Calculated properties

According to DFT-LDA, an orthorhombic FeB4(010) slab (13.2 Å thick layer) has a net spin moment of 0.02 Bohr magnetons per atom.

According to DFT (PBE), a TiN(11-20) slab (P-6m2) (10.1 Å thick layer) has a net spin moment of 0.00 Bohr magnetons per atom.

According to vdW-DF-cx, a CoCu(11-20) slab (P-6m2) (7.5 Å thick layer) has a net spin moment of 0.84 Bohr magnetons per atom.

At the DFT-LDA level, a TiVGe4(110) slab (F222) (8.6 Å thick layer) shows a net spin moment of 0.15 Bohr magnetons per atom.

According to rev-vdW-DF2, a sheet of FeNiCl4 (C2/m) (1 ML) has a net spin moment of 1.00 Bohr magnetons per atom.

At the DFT-LDA level, a CoAl(11-20) slab (R-3m) (9.4 Å thick layer) shows a net spin moment of 0.33 Bohr magnetons per atom.

At the DFT (PBE) level, Ag2Co2AlGaO6 (Pmm2) (remark: not the ground state) shows a net spin moment of 0.51 Bohr magnetons per atom.

At the DFT (PBE) level, MoFePt2 (P4/mmm) shows a net spin moment of 0.84 Bohr magnetons per atom.

At the r2SCAN+rVV10 level, VPt2Se6 (C2/m) (remark: doubtful: the cell's symmetry or starting geometry may have kept it from a lower structure) shows a net spin moment of 0.18 Bohr magnetons per atom.

According to DFT (PBE), Ir5CoAl6 (Cmmm) has a net spin moment of 0.05 Bohr magnetons per atom.

At the WC level, a (001) film of NiO (film thickness ~8 Å) (remark: not the ground state) shows a net spin moment of 0.49 Bohr magnetons per atom.

At the rev-vdW-DF2 level, a sheet of Mn2SeTe (P4mm) (3 layers) shows a net spin moment of 0.71 Bohr magnetons per atom.